DFT results

Calculations on the dissociation step *SiF(CH₃)₃ → *SiF(CH₃)₂ + *CH₃ on the (0001) facet of Ru with harmonic transition-state theory on rev-vdW-DF2 (remark: this method missed its lab check on barriers) yield a log10 of the forward rate constant in s⁻¹ (200 °C) of 3.1, a log10 of the forward rate constant in s⁻¹ (300 °C) of 4.3, a log10 of the forward rate constant in s⁻¹ (400 °C) of 5.2, a log10 of the backward rate constant in s⁻¹ (300 °C, per site at unit coverages) of -2.5 and a log10 of the reaction probability per collision from the gas (300 °C) of -7.6.
Calculations on the bond scission of adsorbed CH₃C(C)CH that gives CH₃C(C)C* and H* on rhodium (111) with harmonic transition-state theory on optB88-vdW//rev-vdW-DF2 (remark: the same calculation in rev-vdW-DF2 missed its lab check on barriers) yield a log10 of the forward rate constant in s⁻¹ (200 °C) of 5.7, a log10 of the forward rate constant in s⁻¹ (300 °C) of 7.0, a log10 of the forward rate constant in s⁻¹ (400 °C) of 7.9 and a log10 of the backward rate constant in s⁻¹ (300 °C, per site at unit coverages) of 8.6.
With harmonic transition-state theory on rev-vdW-DF2, we obtain for the reaction chd* → cyclo[CH2CHCHCHCHCH]* + H* on Si-terminated tetragonal WSi2(112) (chd: 1,3-cyclohexadiene) (remark: this method missed its lab check on barriers) a log10 of the forward rate constant in s⁻¹ (200 °C) of 0.7, a log10 of the forward rate constant in s⁻¹ (300 °C) of 3.0, a log10 of the forward rate constant in s⁻¹ (400 °C) of 4.7, a log10 of the backward rate constant in s⁻¹ (300 °C, per site at unit coverages) of 2.7 and a log10 of the reaction probability per collision from the gas (300 °C) of 0.0.
With harmonic transition-state theory on optB88-vdW//rev-vdW-DF2, we obtain for the dissociation of adsorbed SiF₃CH₃ into adsorbed CH₃ and SiF₃ on the Si-terminated CoSi₂(111) surface (remark: the same calculation in rev-vdW-DF2 missed its lab check on barriers) a log10 of the forward rate constant in s⁻¹ (200 °C) of -11.0, a log10 of the forward rate constant in s⁻¹ (300 °C) of -7.1, a log10 of the forward rate constant in s⁻¹ (400 °C) of -4.4, a log10 of the backward rate constant in s⁻¹ (300 °C, per site at unit coverages) of -9.6 and a log10 of the reaction probability per collision from the gas (300 °C) of -19.7.
With harmonic transition-state theory on r2SCAN+rVV10//rev-vdW-DF2, we obtain for SiH₃SiHSiH₃* → SiH₃SiH* + SiH₃* on Si-terminated PtSi(011) (lattice parameters b < a < c) (remark: the same calculation in rev-vdW-DF2 missed its lab check on barriers; an earlier saddle may be higher) a log10 of the forward rate constant in s⁻¹ (200 °C) of 4.3, a log10 of the forward rate constant in s⁻¹ (300 °C) of 5.7, a log10 of the forward rate constant in s⁻¹ (400 °C) of 6.6 and a log10 of the backward rate constant in s⁻¹ (300 °C, per site at unit coverages) of 1.7.
With harmonic transition-state theory on r2SCAN+rVV10//rev-vdW-DF2, we obtain for the reaction CHCHC* → CHC* + CH* on Mo(110) (remark: the same calculation in rev-vdW-DF2 missed its lab check on barriers) a log10 of the forward rate constant in s⁻¹ (200 °C) of 9.4, a log10 of the forward rate constant in s⁻¹ (300 °C) of 10.0, a log10 of the forward rate constant in s⁻¹ (400 °C) of 10.4 and a log10 of the backward rate constant in s⁻¹ (300 °C, per site at unit coverages) of 0.3.
Calculations on HI* → H* + I* on Al-terminated γ-TiAl(110) with harmonic transition-state theory on optB88-vdW//rev-vdW-DF2 (remark: the same calculation in rev-vdW-DF2 missed its lab check on barriers; the path may rise further; only an estimate, as no saddle converged) yield a log10 of the forward rate constant in s⁻¹ (200 °C) of 12.5, a log10 of the forward rate constant in s⁻¹ (300 °C) of 12.7, a log10 of the forward rate constant in s⁻¹ (400 °C) of 12.8, a log10 of the backward rate constant in s⁻¹ (300 °C, per site at unit coverages) of -1.6 and a log10 of the reaction probability per collision from the gas (300 °C) of -0.1.
With harmonic transition-state theory on rev-vdW-DF2, we obtain for the dissociation step *CCHCHCO → *CHCHC + *CO on the (111) facet of Ni (remark: this method missed its lab check on barriers) a log10 of the forward rate constant in s⁻¹ (200 °C) of 8.0, a log10 of the forward rate constant in s⁻¹ (300 °C) of 8.9, a log10 of the forward rate constant in s⁻¹ (400 °C) of 9.5 and a log10 of the backward rate constant in s⁻¹ (300 °C, per site at unit coverages) of 2.3.
With harmonic transition-state theory on rev-vdW-DF2, we obtain for CH₃O* → HCHO* + H* on the Al-terminated Al₃Ta(110) surface (remark: this method missed its lab check on barriers) a log10 of the forward rate constant in s⁻¹ (200 °C) of -6.5, a log10 of the forward rate constant in s⁻¹ (300 °C) of -3.3, a log10 of the forward rate constant in s⁻¹ (400 °C) of -1.0 and a log10 of the backward rate constant in s⁻¹ (300 °C, per site at unit coverages) of 7.3.
Calculations on the reaction Ni(CH3CH(CH3)NCHCHNC(CH3)CH3)(iPr-dad)* → Ni(iPr-dad)* + CH3CH(CH3)NCHCHNC(CH3)CH3* on Ni/Si-terminated NiSi(111) (iPr-dad: 1,4-diisopropyl-1,4-diazabutadiene) with harmonic transition-state theory on rev-vdW-DF2 (remark: this method missed its lab check on barriers; close to its periodic image, so may depend on the cell's size; the barrier may be far too high, as the path may not begin at the reactant's lowest pose; no saddle was found on the path) yield a log10 of the forward rate constant in s⁻¹ (200 °C) of 2.2, a log10 of the forward rate constant in s⁻¹ (300 °C) of 3.7 and a log10 of the forward rate constant in s⁻¹ (400 °C) of 4.8.
Calculations on the reaction Ir(acac)* → Ir(CH3C(O)CC(CH3)O)* + H* on Ir(211) (acac: acetylacetonate) with harmonic transition-state theory on r2SCAN+rVV10//rev-vdW-DF2 (remark: the same calculation in rev-vdW-DF2 missed its lab check on barriers) yield a log10 of the forward rate constant in s⁻¹ (200 °C) of 5.9, a log10 of the forward rate constant in s⁻¹ (300 °C) of 7.3, a log10 of the forward rate constant in s⁻¹ (400 °C) of 8.2 and a log10 of the backward rate constant in s⁻¹ (300 °C, per site at unit coverages) of 2.4.
With harmonic transition-state theory on RPBE//rev-vdW-DF2, we obtain for the cleavage of the bond to H in SiH₂N(C(CH₃)(NCH(CH₃)₂))(CH(CH₃)₂)* yielding SiHN(C(CH₃)(NCH(CH₃)₂))(CH(CH₃)₂)* and one H adatom on the Ni-terminated δ-Ni₂Si(100) slab (bulk axes b < a < c) a log10 of the forward rate constant in s⁻¹ (200 °C) of 12.0, a log10 of the forward rate constant in s⁻¹ (300 °C) of 12.2, a log10 of the forward rate constant in s⁻¹ (400 °C) of 12.4 and a log10 of the backward rate constant in s⁻¹ (300 °C, per site at unit coverages) of 12.1.